WC predicts that the (110) surface of NiW in P4/mmm (11.2 Å film) (remark: doubtful) has a DOS within ~0.2 eV of EF of 0.913 states/eV per atom.

GGA-PBE gives a NiPdSi2(001) slab in P2_1 (9.3 Å thick film) (remark: doubtful: it includes the strain energy of another functional's geometry) a surface energy γ of 0.6 J/m².